With r²SCAN+rVV10, we obtain for ZrO₂ in the antipolar orthorhombic Pbca structure with a non-compensated O vacancy content of 3.12% (per O site) (in its most stable orientation for a coherent match to the (111) plane of the polar polymorph under -2% biaxial strain, Zr₃₂O₆₂ supercell) an effective coordination number of zirconium of 6.6, a mean Zr bond length of 2.133 Å, an effective coordination number of oxygen of 3.4 and a mean O bond length of 2.131 Å.
With rev-vdW-DF2, we obtain for solid Ru(C17H29)(C13H19) (C17H29 has SMILES CC(C)(C)c1cc(C(C)(C)C)[c-](C(C)(C)C)c1, C13H19 has SMILES C=C(C)[CH-]C1=CCC2CC1C2(C)C) (molecular crystal, space group P212121, 4 formula units per primitive cell, hypothetical packing copied from the Fe analogue) a ρ of 1.296 g/cm^3, a smallest of the lattice parameters a, b and c of 9.520 Å, a second largest of the lattice parameters a, b and c of 14.814 Å and a longest lattice parameter of 18.525 Å.
Calculations on [Mn(H₂O)₆]³⁺ + H₃SiO₄⁻ ⇌ [Mn(H₃SiO₄)(H₂O)₅]²⁺ + H₂O in water (ligand, in any protonation state: silicate) with r²SCAN-D4/SMD//B3LYP-D4 with no outer waters (remark: the same calculation in ωB97M-V/SMD missed its lab check; the method's mean absolute error on like measurements is 10.1 log units) yield a log K for binding at 25 °C of 28.1.
With r²SCAN+rVV10, we obtain for a C atom (in C6H6N; bonded to N and 2 C) of reacted aniline (split into C6H6N (on Si) and H (on N)) on bare β-Si3N4(10-10) (coverage 0.76 per nm²) (remark: other products may be lower) a bond length d(C-N) of 1.39 Å, a minimum C–C bond length of 1.40 Å, a max. C-C bond distance of 1.44 Å and a height relative to the topmost heavy atom of the surface before adsorption of 2.4 Å.
Calculations on wurtzite Al0.75Sc0.25N with Zn on 2.08% of the cation sites and Hf on 2.08% of the cation sites (stress-free, one quasi-random Al34Sc12HfZnN48 cell, uniform polarization reversal through the layered hexagonal structure) with r²SCAN+rVV10 yield an average anion displacement during polarization switching, measured against the cations of 1.092 Å and a Z* of an anion averaged over its travel of -3.00 e.
Calculations on an N atom (bonded to H and 2 C, and to W of the surface) of intact adsorbed HNMe2 on clean W(110) surface (adsorbed at an areal density of 0.88/nm²) with r²SCAN ΔSCF on r²SCAN+rVV10 geometries (remark: not checked against measurements) yield a core-level N 1s binding-energy shift (relative to N bonded to H and 2 C in gaseous HNMe2, after adding the adsorbate-free surface's work function) of 0.13 eV, an initial-state part of the N 1s shift (relative to N bonded to H and 2 C in gaseous HNMe2, after adding the adsorbate-free surface's work function) of 3.13 eV and a final-state (screening) part of the N 1s shift (relative to N bonded to H and 2 C in gaseous HNMe2, after adding the adsorbate-free surface's work function) of -3.00 eV.
Calculations on the removal of one surface atom as SiI4(g) on H-terminated 4H-SiC(0001̄) (one H per top C) with 6.1 H per nm² replaced by I (lateral cell area of 0.98 nm²) with r²SCAN+rVV10 (remark: not checked against measurements; an upper bound; on the hexagonally stacked one of this polytype's two terraces) yield an energy required for removal at the least strongly held site found, any ligands being taken from the surface of 4.33 eV.
Calculations on a shorted metal-ferroelectric-metal structure of Pca2_1 Hf₀.₅Zr₀.₅O₂(111) with Ru(0001) as top and bottom electrodes (6 cation planes thick, ordered alloy, hcp Ru strained to fit the film, abrupt single-domain model, polarization counted from cubic fluorite, with Mg in place of all the outermost cations and 1 O removed for each outermost cation at its top interface) with PBEsol with a finer k-mesh on r²SCAN+rVV10 geometries (remark: not checked against measurements) yield an energy difference between polarization states (up minus down) of 0.00 J m-2.
Calculations on gaseous SiH2Et (name: ethyldihydridosilicon) with G0W0@ωB97X-D3(BJ)//ωB97X-D3(BJ) (remark: not checked against measurements) yield a binding energy of the occupied level numbered 1 from the HOMO, degenerate sets counted once of 8.3 eV, a binding energy of the occupied level numbered 2 from the HOMO, degenerate sets counted once of 11.2 eV, a binding energy of the occupied level numbered 3 from the HOMO, degenerate sets counted once of 11.4 eV, a binding energy of the occupied level numbered 4 from the HOMO, degenerate sets counted once of 12.3 eV, a binding energy of the occupied level numbered 5 from the HOMO, degenerate sets counted once of 13.1 eV and a binding energy of the occupied level numbered 6 from the HOMO, degenerate sets counted once of 13.1 eV.
Calculations on the reaction CH3CH2I* → CH2CH2I* + H* on Rh(111) precovered with 3.0 CH2CHCH2 per nm² (1.01 nm² cell) with rev-vdW-DF2 (remark: this method missed its lab check on clean surfaces' barriers) yield a forward barrier Ea,fwd, referenced to the adsorbed reactant of 1.02 eV and a transition-state energy relative to that on the clean surface, both referenced to the gas phase of 1.19 eV.
With DFT-r2SCAN, we obtain for an O atom (bonded to 3 In and 1 Zn; 2.96 Å from the defect) at interstitial H (charge +1; as a hydroxyl; nearest metals Ga at 2.4 Å, Ga at 2.6 Å, In at 2.7 Å, Ga at 2.8 Å and Ga at 3.0 Å) in amorphous oxide with a metal composition of In:Ga:Zn = 2:3:1 (remark: not checked against measurements; a learned potential made the glass; without the cell's charged background, about 0.2 eV higher per unit of positive charge; with the core hole its sign may differ) an initial-state O 1s core-level shift (CLS) from the mean O binding energy in the defect-free film of 0.31 eV and an O 1s binding energy shift without final-state effects, relative to the same atom in the absence of the defect of -0.18 eV.
Calculations on an adlayer of atomic O on Al/Cu-terminated η2-CuAl(001) (axes b < c < a) (1.23 nm² cell) with rev-vdW-DF2 (remark: not checked against measurements; the surface itself rearranges; lies above a mixture of thinner and denser layers in rev-vdW-DF2) yield an average formation energy per adsorbed species at 4.1 per square nanometre, relative to O₂ in the gas phase of -3.89 eV.